Computed values

polar orthorhombic (Pca21) ZrO2 with Nd on 6.25% of the cation sites and compensating vacancies on 1.56% of the O sites, (001) film at -2% biaxial strain, one quasi-random Zr30Nd2O63 cell
functional: r²SCAN+rVV10
mean Born effective charge of Nd: 4.21 e
mean Born effective charge of Zr: 5.35 e
mean Born effective charge of O: -2.68 e